OH-terminated amorphous SiO2 (4.1 OH nm⁻²), reaction [C2H5O]* + MoOCl4 → Cl* + [C2H5O]MoOCl3 at a full inhibitor layer of ethanol (bound by EtOH + OH* → C2H5O* + H2O; 3.4 per nm²), less one molecule per cell,, 1.45 nm² supercell, gas pressure 10 Pa by transition-state theory on HSE06-D3(BJ)//r²SCAN+rVV10 (remark: not checked against measurements; one patch of a glass that a learned potential made; the slab has a lower form; with estimated vibrations) => log10 of the rate constant from the adsorbed state in s⁻¹ at 400 °C 2.1
OH-terminated amorphous HfO2 (6.7 OH nm⁻²), reaction O-H* + HfCp(OMe)3 → O-Hf(OMe)3* + CpH (HfCp(OMe)3 = (cyclopentadienyl)trimethoxohafnium) at a full inhibitor layer of bis(dimethylamino)dimethylsilane (bound by SiMe2(NMe2)2 + H* → SiC4H12N* + C2H7N; 1.7 per nm²), less one molecule per cell,, 1.19 nm² supercell, gas pressure 10 Pa by transition-state theory on HSE06-D3(BJ)//r²SCAN+rVV10 (remark: not checked against measurements; a higher saddle may lie on the way; one patch of a glass that a learned potential made; with estimated vibrations) => log10 of the rate constant from the adsorbed state in s⁻¹ at 250 °C 0.7
amorphous Al2O3 with 7.2 OH per nm², reaction O-H* + Hf(MeCp)2Me(OMe) → O-Hf(MeCp)2Me* + MeOH (Hf(MeCp)2Me(OMe) = methoxo(methyl)bis(methylcyclopentadienyl)hafnium), 2.22 nm² cell, gas at 10 Pa by transition-state theory on rev-vdW-DF2//r²SCAN+rVV10 (remark: this method missed its lab check on sticking probabilities; a lower path may exist; includes a rearrangement of the surface; one patch of a glass that a learned potential made; the slab has a lower form; with estimated vibrations) => log10 of the rate constant from the adsorbed state in s⁻¹ at 250 °C 8.3
bare ruthenium(0001), reaction HfCp(NMe2)3 → Hf(C5H5)(NMe2)2* + NMe2* (HfCp(NMe2)3 = (cyclopentadienyl)tris(dimethylamido)hafnium) at a full inhibitor layer of (dimethylamino)trimethylsilane (bound by SiMe3(NMe2) → SiC5H14N* + ½ H2; 1.9 per nm²), 1.57 nm² supercell, gas pressure 10 Pa by transition-state theory on optB88-vdW//r²SCAN+rVV10 (remark: not checked against measurements; from a constrained structure, not a true saddle; the inhibitors move aside, over an unknown barrier; with estimated vibrations) => log10 of the rate constant from the adsorbed state in s⁻¹ at 250 °C -8.8